First-principles data

W (Im-3m), W migration by the vacancy mechanism, path: a nearest-neighbour hop; DFT-PBEsol (remark: this method missed its lab check); migration volume ΔV<sub>m</sub> = ∂E<sub>m</sub>/∂P 0.6 Å^3; dE_m/dε for in-plane biaxial strain, (110) plane (ε > 0 in tension, min. over orientations) -71 meV/%; rate of change of the diffusion barrier with equibiaxial tensile strain in the (110) plane, highest value over orientations 44 meV/%; dE_m/dε (uniaxial stress ∥ [100], tensile ε > 0) -5 meV/%
CaF2-type CoSi<sub>2</sub>, vacancy-assisted diffusion of substitutional aluminum on cobalt sites, path: the lowest for long-range travel; RPBE (remark: a rival form or path lies close; not checked against measurements); migration volume ΔV<sub>m</sub> = ∂E<sub>m</sub>/∂P 5.1 Å^3; dE_m/dε for in-plane biaxial strain, (001) plane (ε > 0 in tension, min. over orientations) -115 meV/%; rate of change of the diffusion barrier with equibiaxial tensile strain in the (001) plane, highest value over orientations 21 meV/%; lower limit over orientations of the slope of hopping barrier versus tensile strain, uniaxial loading along [100] -50 meV/%; highest change in migration barrier per unit tensile strain over all orientations, uniaxial stress along [100] 33 meV/%